Calculated properties

| compound | space group | functional | calculated band-gap energy [eV] |
|---|---|---|---|
| tetragonal KLiF₂ | I4₁/amd, tetragonal | HSE06 hybrid DFT | 8.38 |